We ran r2SCAN+rVV10 on tetragonal (P42/nmc) Hf0.5Zr0.5O2 doped with Mo on 12.5% of the cation sites and charge-compensating vacancies on 6.25% of the cation sites (cell and ions relaxed to zero stress, single Zr14Hf12Mo4O64 SQS cell) (remark: the tetragonal cell is distorted, and is tetragonal only on average) and found that its average Bader charge of Mo is 2.85 e, its average Bader charge of Hf is 2.74 e, its average Bader charge of Zr is 2.69 e and its average Bader charge of O is -1.28 e.
When Ti-doped Σ13 (431)[-111] symmetric tilt grain boundary in bcc Mo (1.01 nm² per solute atom) is calculated with RPBE (remark: only its sign in r2SCAN was checked against measurements), the Δ(2γ_int) per solute atom in the Rice-Wang model, solute at its most stable site on either fracture surface (negative = embrittling) is -0.06 eV.
When a free-standing Hf0.5Zr0.5O2 slab (parent phase: polar orthorhombic Pca21, orientation: (111), cation layers: 5) (spontaneous polarization along c, Hf and Zr on alternating atomic planes, 2:1 F-for-O exchange, 1 O replaced per 45 Å² of each surface) is calculated with r2SCAN+rVV10 (remark: not checked against measurements), the mean bond length of F bound to 1 cation (at the polarization's positive face) is 1.91 Å, the mean Bader charge of F bound to 1 cation (at the polarization's positive face) is -0.70 e, the average bond length of 2-fold coordinated F at the positive polar surface is 2.17 Å, the average Bader charge of 2-fold coordinated F on the positive polar surface is -0.78 e, the average bond length of 3-fold coordinated O at the positive polar surface is 2.14 Å and the average Bader charge of 3-fold coordinated O on the positive polar surface is -1.32 e.
We ran PBEsol (partly with r2SCAN force constants) + T-matrix and Boltzmann transport on C_Al in AlN (q = -1, C relaxed off-site, no electron–phonon scattering, defect density 1e20 cm⁻³) (remark: the same calculation in r2SCAN missed its lab check on dopants that give free carriers) and found that its mean phonon-defect scattering rate at 2 THz (mass perturbation only) is 0.039 ns⁻¹, its mean phonon-defect scattering rate at 3 THz (mass perturbation only) is 0.19 ns⁻¹, its mean phonon-defect scattering rate at 4 THz (mass perturbation only) is 0.60 ns⁻¹, its mean phonon-defect scattering rate at 6 THz (mass perturbation only) is 3.3 ns⁻¹, its mean phonon-defect scattering rate at 8 THz (mass perturbation only) is 19 ns⁻¹ and its mean phonon-defect scattering rate at 12 THz (mass perturbation only) is 62 ns⁻¹.